Simulation summary

| crystal | space group | method | formation energy [eV/atom] |
|---|---|---|---|
| La2CoRuO6 | R-3 | r2SCAN+U | -2.59 |
| LuCuSe2 | P3m1 | r2SCAN+D4 | -1.35 |